crystal  symmetry  case  lab value  functional  remark  result
tetragonal AuInO2  P4mm  -  -  PBE+D3(BJ)  -  average DOS within approximately ±0.2 eV of the Fermi level 0.490 states/eV per atom; average Fermi velocity 5.009 10⁵ m/s
fcc Fe  Fm-3m  -  ordered moment 0.7 μB (γ, for Fe, neutron diffraction)  LDA (VWN)  not the ground state  average DOS within approximately ±0.2 eV of the Fermi level 1.818 states/eV per atom; average Fermi velocity 3.461 10⁵ m/s; maximum atom-resolved spin moment 0.000 μ_B
NiAs-type TiS  -  +2.25% biaxial strain in the (0001) plane  -  GGA-PBE  -  average DOS within approximately ±0.2 eV of the Fermi level 0.771 states/eV per atom; average Fermi velocity 2.688 10⁵ m/s; E(ε) − E(0) 10.29 meV atom⁻¹; average in-plane stress (σ_xx + σ_yy)/2 (tensile > 0) 4.428 GPa
orthorhombic Ta2Nb3C2N3  Amm2  -1% biaxial strain in the (001) plane  -  LAK  -  average DOS within approximately ±0.2 eV of the Fermi level 0.484 states/eV per atom